PET-MAD-S 1.6 (machine-learned potential) run on Cs2NaLaF6 in Fm-3m, #225 finished: lowest ω_opt(Γ) (< 0 if imaginary) = 42.34 cm-1
PBE+D3(BJ) run on HgZn3S4 in P-4m2, #115, ε_biax = +2.4% in the (001) plane finished: lowest ω_opt(Γ) (< 0 if imaginary) = 34.88 cm-1
MACE-MPA-0 (machine-learned potential) run on MnFePtCo5 in Pmmm finished: lowest ω_opt(Γ) (< 0 if imaginary) = 98.36 cm-1
PET-OMat-S (machine-learned potential) run on Fe3SeO6 in R3, #146 finished: lowest ω_opt(Γ) (< 0 if imaginary) = 124.6 cm-1
PET-OMat-S (machine-learned potential) run on Fe5CoB6 in Amm2, #38 finished: lowest ω_opt(Γ) (< 0 if imaginary) = 161.5 cm-1
PET-OMat-S (machine-learned potential) run on Pb4Mg4S7Se in Cm, #8 finished: lowest ω_opt(Γ) (< 0 if imaginary) = 31.19 cm-1
r²SCAN+rVV10 run on TiSnS4 in P-3m1, #164 finished: lowest ω_opt(Γ) (< 0 if imaginary) = 30.22 cm-1
PET-OMAD-S (machine-learned potential) run on InCuAl2O4 in P-6m2, on the lattice of InCuGa2O4 finished: lowest ω_opt(Γ) (< 0 if imaginary) = 68.19 cm-1
GGA-PBE run on CdCl2, two-dimensional crystal finished: lowest ω_opt(Γ) (< 0 if imaginary) = 117.5 cm-1
PET-MAD-S 1.6+D3(BJ) (machine-learned potential) run on Cs2SiF6 in Fm-3m, #225 finished: lowest ω_opt(Γ) (< 0 if imaginary) = 77.44 cm-1
GFN1-xTB (tight binding) run on SnGeBi4Se8 in C2/m finished: lowest ω_opt(Γ) (< 0 if imaginary) = -182.5 cm-1
r²SCAN run on marcasite-type RuAs2 in Pnnm, #58, +3% (001) biaxial strain, out-of-plane dimension fixed finished: lowest ω_opt(Γ) (< 0 if imaginary) = 124.2 cm-1